2×1-reconstructed Si(100) slab with both atoms of every dimer singly F-terminated, surface Si atom (bonded to F and 3 Si, and to N of the adsorbate; 1.2 Å below the adsorbate-free surface's top heavy atom) beside intact adsorbed Zr(NMe2)4, coverage 0.85 per nm² | r²SCAN+rVV10 (remark: at best metastable, as a reacted form is lower) | d(Si–F) 1.95 angstrom | shortest Si–Si bond length 2.39 angstrom | maximum Si–Si bond length 2.51 angstrom | surface–adsorbate Si–N bond length 1.83 angstrom